1. Sc2AgZn (space group Pmma): PBEsol atomic volume 18.7 Å^3/atom
2. Y2OsNiSi4 (space group Pm): HSE06 atomic volume 17.0 Å^3/atom